{"formula": "AgCuCdSiTe₄", "sg": "I4̄, #82", "xc": "MACE-MPA-0 (machine-learned potential)", "shear modulus (Hill average) [GPa]": 14.93, "Young's modulus (Hill average) [GPa]": 39.99, "elastic constant C11 [GPa]": 55.44, "elastic constant C12 [GPa]": 36.95, "elastic constant C13 [GPa]": 34.36, "elastic constant C33 [GPa]": 51.91}
{"formula": "Ni₅AgIn₉", "sg": "P31m, #157", "xc": "MACE-MPA-0 (machine-learned potential)", "shear modulus (Hill average) [GPa]": 37.40, "Young's modulus (Hill average) [GPa]": 97.60, "elastic constant C11 [GPa]": 125.6, "elastic constant C12 [GPa]": 62.90, "elastic constant C13 [GPa]": 51.78, "elastic constant C33 [GPa]": 169.1}
{"formula": "Ga₆PSb₅", "sg": "C2, #5", "xc": "PET-OMat-S (machine-learned potential)", "shear modulus (Hill average) [GPa]": 30.22, "Young's modulus (Hill average) [GPa]": 74.80, "highest zone-centre vibration of the computed cell [cm⁻¹]": 310.5, "Poisson's ratio (Hill average)": 0.238, "Vickers hardness (empirical estimate) [GPa]": 4.563, "longitudinal speed of sound in a polycrystal [km/s]": 4.119}
{"formula": "Cs₃RbHg₄", "sg": "P1, #1", "xc": "PET-MAD-S 1.6 (machine-learned potential)", "shear modulus (Hill average) [GPa]": 4.30, "Young's modulus (Hill average) [GPa]": 11.02, "highest zone-centre vibration of the computed cell [cm⁻¹]": 70.77, "Poisson's ratio (Hill average)": 0.281, "longitudinal speed of sound in a polycrystal [km/s]": 1.544, "transverse speed of sound in a polycrystal [km/s]": 0.852}
{"formula": "Co₅Ni₄CuAg₂", "sg": "Cm, #8", "xc": "EAM (force field)", "shear modulus (Hill average) [GPa]": 41.24, "Young's modulus (Hill average) [GPa]": 112.2, "highest zone-centre vibration of the computed cell [cm⁻¹]": 292.2, "Poisson's ratio (Hill average)": 0.360, "longitudinal speed of sound in a polycrystal [km/s]": 4.556, "transverse speed of sound in a polycrystal [km/s]": 2.133}
{"formula": "Hg₆TeSSe₄", "sg": "Cm, #8", "xc": "SOGGA", "shear modulus (Hill average) [GPa]": 13.65, "Young's modulus (Hill average) [GPa]": 37.66, "highest zone-centre vibration of the computed cell [cm⁻¹]": 249.9, "Poisson's ratio (Hill average)": 0.379, "longitudinal speed of sound in a polycrystal [km/s]": 2.954, "transverse speed of sound in a polycrystal [km/s]": 1.303}
{"formula": "NaLiCaBr₄", "sg": "Cm, #8", "xc": "r2SCAN", "shear modulus (Hill average) [GPa]": 7.28, "Young's modulus (Hill average) [GPa]": 18.92, "energy of mixing from Li2CaBr4 and Na2CaBr4 in the C2/m structure [meV/atom]": 10.89, "Poisson's ratio (Hill average)": 0.299, "longitudinal speed of sound in a polycrystal [km/s]": 2.822, "transverse speed of sound in a polycrystal [km/s]": 1.512}
{"formula": "Y₂ZrSb₃", "sg": "I4/mmm, #139", "xc": "MACE-MPA-0 (machine-learned potential)", "shear modulus (Hill average) [GPa]": 39.56, "Young's modulus (Hill average) [GPa]": 98.79, "elastic constant C11 [GPa]": 114.5, "elastic constant C12 [GPa]": 67.21, "elastic constant C13 [GPa]": 14.72, "elastic constant C33 [GPa]": 167.3}
{"formula": "SrSc4Ni5", "sg": "P4/mmm", "xc": "MACE-MPA-0 (machine-learned potential)", "shear modulus (Hill average) [GPa]": 33.37, "Young's modulus (Hill average) [GPa]": 87.44, "elastic constant C11 [GPa]": 134.9, "elastic constant C12 [GPa]": 46.32, "elastic constant C13 [GPa]": 47.06, "elastic constant C33 [GPa]": 140.2}
{"formula": "FeCo4", "sg": "R-3m", "xc": "MEAM (force field)", "shear modulus (Hill average) [GPa]": 76.95, "Young's modulus (Hill average) [GPa]": 205.8, "elastic constant C11 [GPa]": 367.2, "elastic constant C12 [GPa]": 153.3, "elastic constant C13 [GPa]": 111.5, "elastic constant C33 [GPa]": 407.0}
{"formula": "Ga2Al3Sb2P3", "sg": "Cm", "xc": "MACE-MPA-0 (machine-learned potential)", "shear modulus (Hill average) [GPa]": 34.49, "Young's modulus (Hill average) [GPa]": 89.25, "highest zone-centre vibration of the computed cell [cm⁻¹]": 406.3, "energy of mixing from Ga2Al3Sb5 and Ga2Al3P5 in the Cm structure [meV/atom]": 27.00, "Poisson's ratio (Hill average)": 0.294, "Vickers hardness (empirical estimate) [GPa]": 5.208}
{"formula": "Sr₄Cu₃AgZn₂", "sg": "Cm, #8", "xc": "MACE-MPA-0 (machine-learned potential)", "shear modulus (Hill average) [GPa]": 16.14, "Young's modulus (Hill average) [GPa]": 41.11, "highest zone-centre vibration of the computed cell [cm⁻¹]": 194.0, "energy of mixing from Sr2Cu2Zn and Sr2Ag2Zn in the Immm structure [meV/atom]": 0.081, "Poisson's ratio (Hill average)": 0.273, "longitudinal speed of sound in a polycrystal [km/s]": 3.217}
{"formula": "Ru₃Ga", "sg": "P6₃/mmc, #194", "xc": "PBEsol", "remark": "doubtful: the cell is unstable against strain in DFT", "shear modulus (Hill average) [GPa]": 26.03, "Young's modulus (Hill average) [GPa]": 75.70, "elastic constant C11 [GPa]": 307.6, "elastic constant C12 [GPa]": 295.7, "elastic constant C13 [GPa]": 206.1, "elastic constant C33 [GPa]": 432.6}
{"formula": "IrPdSi2", "sg": "P21/m", "xc": "PET-OMat-S (machine-learned potential)", "shear modulus (Hill average) [GPa]": 73.35, "Young's modulus (Hill average) [GPa]": 192.9, "Poisson's ratio (Hill average)": 0.315, "longitudinal speed of sound in a polycrystal [km/s]": 5.238, "transverse speed of sound in a polycrystal [km/s]": 2.722, "elastic Debye temperature [K]": 368.7}
{"formula": "YPd₂ZnGa₂", "sg": "P3̄m1, #164", "xc": "PET-OMat-S (machine-learned potential)", "shear modulus (Hill average) [GPa]": 28.29, "Young's modulus (Hill average) [GPa]": 77.24, "elastic constant C11 [GPa]": 169.0, "elastic constant C12 [GPa]": 84.93, "elastic constant C13 [GPa]": 65.62, "elastic constant C33 [GPa]": 114.2}
{"formula": "Al3B2N4P", "sg": "Imm2", "xc": "PET-OMat-S (machine-learned potential)", "shear modulus (Hill average) [GPa]": 121.0, "Young's modulus (Hill average) [GPa]": 300.9, "highest zone-centre vibration of the computed cell [cm⁻¹]": 967.7, "energy of mixing from B5N4P and Al5N4P in the Imm2 structure [meV/atom]": 151.0, "Poisson's ratio (Hill average)": 0.243, "longitudinal speed of sound in a polycrystal [km/s]": 10.57}
{"formula": "V5Mo2", "sg": "C2/m", "xc": "PET-OMat-S (machine-learned potential)", "shear modulus (Hill average) [GPa]": 37.32, "Young's modulus (Hill average) [GPa]": 105.2, "Poisson's ratio (Hill average)": 0.409, "longitudinal speed of sound in a polycrystal [km/s]": 5.687, "transverse speed of sound in a polycrystal [km/s]": 2.227, "elastic Debye temperature [K]": 311.3}
{"formula": "SrMoF6", "sg": "Fm-3m", "xc": "MACE-MPA-0 (machine-learned potential)", "shear modulus (Hill average) [GPa]": 20.42, "Young's modulus (Hill average) [GPa]": 53.81, "elastic constant C11 [GPa]": 120.1, "elastic constant C12 [GPa]": 13.58, "elastic constant C44 [GPa]": 9.34, "Poisson's ratio (Hill average)": 0.317}
{"formula": "Nb₄VRu₃", "sg": "Cmmm, #65", "xc": "PET-OMat-S (machine-learned potential)", "shear modulus (Hill average) [GPa]": 76.82, "Young's modulus (Hill average) [GPa]": 206.3, "highest zone-centre vibration of the computed cell [cm⁻¹]": 251.6, "energy of mixing from V5Ru3 and Nb5Ru3 in the Cmmm structure [meV/atom]": 9.738, "Poisson's ratio (Hill average)": 0.343, "longitudinal speed of sound in a polycrystal [km/s]": 5.837}
{"formula": "Sn₂TiPtS₄Te₄", "sg": "Cm, #8", "xc": "PET-MAD-S 1.6 (machine-learned potential)", "shear modulus (Hill average) [GPa]": 15.00, "Young's modulus (Hill average) [GPa]": 39.43, "highest zone-centre vibration of the computed cell [cm⁻¹]": 337.7, "energy of mixing from SnPtS2Te2 and SnTiS2Te2 in the Imm2 structure [meV/atom]": 4.965, "Poisson's ratio (Hill average)": 0.314, "longitudinal speed of sound in a polycrystal [km/s]": 3.077}
{"formula": "Ag2Al2S3Te", "sg": "C2", "xc": "PBEsol", "shear modulus (Hill average) [GPa]": 18.86, "Young's modulus (Hill average) [GPa]": 51.56, "highest zone-centre vibration of the computed cell [cm⁻¹]": 424.9, "Poisson's ratio (Hill average)": 0.367, "longitudinal speed of sound in a polycrystal [km/s]": 4.457, "transverse speed of sound in a polycrystal [km/s]": 2.044}
{"formula": "Cs₂SnHg₂Te₄", "sg": "C2/m, #12", "xc": "SevenNet-0 (machine-learned potential)", "shear modulus (Hill average) [GPa]": 6.37, "Young's modulus (Hill average) [GPa]": 16.76, "Poisson's ratio (Hill average)": 0.315, "longitudinal speed of sound in a polycrystal [km/s]": 1.978, "transverse speed of sound in a polycrystal [km/s]": 1.029, "elastic Debye temperature [K]": 100.5}
{"formula": "NbV₄Mn₅", "sg": "P4/mmm, #123", "xc": "SevenNet-l3i5 (machine-learned potential)", "shear modulus (Hill average) [GPa]": 47.57, "Young's modulus (Hill average) [GPa]": 133.8, "elastic constant C11 [GPa]": 312.4, "elastic constant C12 [GPa]": 201.5, "elastic constant C13 [GPa]": 208.4, "elastic constant C33 [GPa]": 294.5}
{"formula": "CsScCdBr6", "sg": "P312", "xc": "PBEsol", "shear modulus (Hill average) [GPa]": 4.91, "Young's modulus (Hill average) [GPa]": 13.15, "elastic constant C11 [GPa]": 25.37, "elastic constant C12 [GPa]": 12.46, "elastic constant C13 [GPa]": 10.12}